DFT results

1. indium gallium oxide (amorphous, 3 In per 1 Ga), In atom (bonded to 5 O at 2.04 to 2.57 Å), melt-quench model no. 4, without defects: HSE06 on r²SCAN geometries (remark: such values missed their lab check, which had only other elements; a learned potential made the glass; the sign means little, as η is near 1) C_Q (e²qQ/h) of ¹¹⁵In 373 MHz
2. Pca2_1 ZrO2 (011) slab in vacuum (8 cation layers), polarization along c, 1 Cl⁻ adsorbed on the positive surface and 1 H⁺ on the negative surface per 38 Å² cell: r²SCAN+rVV10 (remark: not checked against measurements) mean bond length of Cl bound to 1 cation (at the polarization's positive face) 2.38 Å, mean Bader charge of Cl bound to 1 cation (at the polarization's positive face) -0.64 e, mean cation–O bond length for 2-coordinate O on the positively polarized surface 1.98 Å, average Bader charge on O atoms bonded to 2 cations at the positively polarized surface -1.25 e, mean cation–O bond length for 3-coordinate O on the positively polarized surface 2.11 Å, average Bader charge on O atoms bonded to 3 cations at the positively polarized surface -1.29 e
3. reaction Ir(acac)3* → Ir(CH3C(O)CC(CH3)O)(acac)2* + H* on Ir(111) precovered with 15.5 Si per nm², 1.61 nm² cell, acac: acetylacetonate: rev-vdW-DF2 (remark: this method missed its lab check on clean surfaces' barriers; an adsorbed state may be short-lived) reverse reaction barrier with respect to separately adsorbed products 2.29 eV
4. Si-I, substitutional S (S_Si): DD-RSH-CAM (remark: unreliable, as a larger cell changes the relaxation energy greatly) mean phonon energy Eph for capture of an electron by the +2 charge state 41 meV
5. TiSi2 (#70), Cr dopant on a Ti site (Cr_Ti), a < b < c axis setting: LAK + defect scattering theory (remark: not checked against measurements) average residual resistivity per at.% over crystal directions, dilute limit 9.28 μΩ cm per at.%
6. a rearranged form of amorphous Al2O3 with OH, after replacing 1.8 OH per nm² by F, 1.11 nm² cell: r²SCAN+rVV10 (remark: one patch of a glass that a learned potential made) ⟨q_Bader⟩ before modification, surface Al sites taking up 1 added F 2.58 e, post-modification mean Bader charge of surface Al bound to 1 added F 2.59 e, mean Al–O back-bond length before modification, for back bonds that stay intact, surface Al bonded to 1 of the added F 1.795 Å, mean bond distance from surface Al carrying 1 added F to its back-bonded O neighbors, intact bonds, after modification 1.791 Å
7. Pca2_1 HfO2 (010) slab in vacuum (6 cation layers), polar axis: c, adsorbed HCl: 1 per face, cell area: 26 Å²: r²SCAN+rVV10 (remark: not checked against measurements) bond length averaged over cation layer 1 as counted from each of the two surfaces 2.135 Å, bond length averaged over cation layer 2 as counted from each of the two surfaces 2.129 Å, bond length averaged over cation layer 3 as counted from each of the two surfaces 2.134 Å
8. Al (fcc) sigma-7 (321)[-111] symmetric tilt grain boundary with Cu solute, on an Al site at a distance of 0.5 Å from the grain boundary plane, 1 solute atom per 1.19 nm² of boundary: DFT-r2SCAN (remark: this method missed its lab check) energy of the segregated solute minus that of the solute on a substitutional site in bulk Al -0.45 eV
9. β-Si3N4(0001) surface terminated with 6.0 NH2 and 6.0 NH per nm², band of the twist of CH2 bonded to C and Si (mixed with the rock of CH3 bonded to C; the lower in wavenumber of 2 such; one mode per cell) at the reacting site after the step N-H* + Si(nPr)Cl3 → N-Si(nPr)Cl2* + HCl, simulation cell of 1.5 nm²: DFT-PBEsol (remark: not checked against measurements; the product may have lower forms; rough, from few k-points) IR band intensity per simulation cell (sum over both field directions parallel to the surface) 34 km/mol
10. nitrided SiO2 on the (0001) and (000-1) faces of 4H-SiC, O atom (bonded to 1 H at 0.97 Å and 1 Si at 1.60 Å with an angle of 125°; bonded to the added H; 1.2 Å into the amorphous SiO2 from the interface at the C face (000-1) of 4H-SiC) at interstitial H (charge 0; spin moment 1 μB; 1.0 Å into the amorphous SiO2 from the interface at the C face (000-1) of 4H-SiC) in a stack: r²SCAN ΔSCF on HSE06 geometries (remark: atoms' shifts narrowly missed their lab check; one small model of the interface; the mean of any spin-split line; the H stays a proton, with its electrons on the stack's own atoms) O 1s binding energy shift relative to the average inside the defect-free amorphous SiO2 -0.32 eV
11. C_N at the 180° (10-10) domain wall in wurtzite AlN, IDB* in the zigzag orientation, +4% equibiaxial strain transverse to the polarization, -1 charge state, 94 Å² of boundary per defect, propagation restricted to a planar wall: PBEsol on r²SCAN+rVV10 geometries (remark: not checked against measurements; uncorrected for its images' field, which can attract the wall) barrier to the wall stepping through the defect in the more favourable direction 1.651 eV, activation energy for the domain wall to step through the defect (harder direction) 1.678 eV, highest overall energy barrier for domain-wall motion past the defect in the easier direction 1.824 eV, overall energy barrier for the domain wall to pass the defect, harder direction 1.852 eV
12. 4H-SiC, F–vacancy defect pair (F_C–V_Si), Si at the h site, C at the k site, total moment 1 μB for q = -2 and 0 μB for q = -3, metastable geometry for q = -3: DD-r²SCAN (-2/-3) level relative to the valence band maximum 3.06 eV, (-2/-3) level's depth below the conduction band minimum 0.45 eV
13. isolated neutral H–W diatomic system, lowest state found, V(r)/(Z_1Z_2e²/4πε_0r): scalar-relativistic r²SCAN (remark: not checked against measurements; lacks spin-orbit coupling, which matters here) φ(r = 0.45 Å) 0.0745, φ(r = 0.5 Å) 0.0610, φ(r = 0.6 Å) 0.0411, φ(r = 0.7 Å) 0.0278, φ(r = 0.8 Å) 0.0187, φ(r = 0.9 Å) 0.0121
14. Y–Ce co-doped polar o-phase Hf0.5Zr0.5O2 (Pca2_1) with Y on 6.25% and Ce on 3.12% of cation sites, compensated by vacancies on 1.56% of O sites, unstressed, a single quasi-random Zr15Hf14Y2CeO63 supercell, uniform P reversal in which polar and spacer layers trade places: r²SCAN+rVV10 (remark: this method missed its lab check; real films switch at far lower fields) Ec,int from the path's maximum slope, forward direction 10.6 MV/cm, Ec,int from the path's maximum slope, backward direction 7.2 MV/cm
15. HI adsorbed on Si-terminated hexagonal MoSi2(10-11): rev-vdW-DF2 (remark: some starts fell apart, so it may be short-lived) change in zero-point vibrational energy (ZPVE) upon adsorption 0.01 eV, net Bader charge of the adsorbate -0.11 e, ΔΦ (after minus before adsorption) at one adsorbate per 1.07 nm² 0.21 eV, top harmonic vibrational frequency of the adsorbed species 1601 cm^-1
16. clean Ru(0001), reaction [C5H14NSi]* + Hf(NMe2)4 → NMe2* + [C5H14NSi]Hf(NMe2)3* (Hf(NMe2)4 = tetrakis(dimethylamido)hafnium) at a full inhibitor layer of (dimethylamino)trimethylsilane (bound by SiMe3(NMe2) → SiC5H14N* + ½ H2; 1.9 per nm²), supercell area of 1.57 nm²: optB88-vdW//r²SCAN+rVV10 (remark: not checked against measurements; from a constrained structure, not a true saddle) energy of the transition state with respect to the separated reactants 1.25 eV, energy barrier with respect to the adsorbed state 2.11 eV